We ran RPA@PBEsol//r2SCAN+rVV10 on MoO2Cl2 on aminated m-HfO2(001) (3.8 bridging NH2 and 3.8 bridging OH per nm²) (coverage 0.95 × 10¹⁴ cm⁻², molecular state) (remark: not checked against measurements; the surface is metastable, as it has a lower form) and found that its electronic adsorption energy ΔE_ads, exothermic negative is -1.70 eV.
When Hf(NEt2)4 adsorbed on bare β-Mo2N(001) (coverage 0.69 × 10¹⁴ cm⁻², molecular state) is calculated with r2SCAN+rVV10 (remark: this method missed its lab check; the surface is metastable, as it has a lower form), the electronic adsorption energy ΔE_ads, exothermic negative is -3.25 eV.
When PhSH adsorbed on W(110), with half a layer of O in threefold hollows (2×1) (coverage 0.88 per nm², intact) is calculated with rev-vdW-DF2 (remark: not checked against measurements), the electronic adsorption energy ΔE_ads, exothermic negative is -1.18 eV.
We ran ωB97M-V//r2SCAN+rVV10 on AlCl3 adsorbed on a fluorinated α-Al2O3(0001) surface bearing 5.1 terminal F/nm² and 5.1 bridging F/nm² (coverage 0.73 × 10¹⁴ cm⁻², molecular state) (remark: not checked against measurements; counts from the monomer, though the vapour can be largely dimers) and found that its electronic adsorption energy ΔE_ads, exothermic negative is -1.57 eV.
We ran ωB97M-V//r2SCAN+rVV10 on Cl2/Si(100)-(2×1) with NH2 and H on opposite ends of each dimer and every NH2 on the same side of the row (coverage 0.85 × 10¹⁴ cm⁻², molecular state) (remark: not checked against measurements; at best metastable, as a reacted form is lower in r2SCAN+rVV10) and found that its electronic adsorption energy ΔE_ads, exothermic negative is -0.28 eV.
When NO adsorbed on the Ru(10-15) surface is calculated with rev-vdW-DF2 (remark: this method missed its lab check), the adsorbate binding energy (negative = attractive) is -3.22 eV and the energy of formation from NH3(g), H2O(g) and H2(g) is 0.99 eV.
When α-cristobalite SiO2(101) with 4.9 Si-CH3 per nm² and adsorbed XeF2 (coverage 0.61 × 10¹⁴ cm⁻², molecular state) is calculated with ωB97M-V//r2SCAN+rVV10 (remark: not checked against measurements; at best metastable, as a reacted form is lower in r2SCAN+rVV10), the electronic adsorption energy ΔE_ads, exothermic negative is -0.31 eV.
We ran RPBE-D3//r2SCAN+rVV10 on the CH4 adsorption complex on an isolated two-dimensional MoS2 single layer (coverage 0.72 × 10¹⁴ cm⁻², molecular state) (remark: not checked against measurements) and found that its electronic adsorption energy ΔE_ads, exothermic negative is -0.15 eV.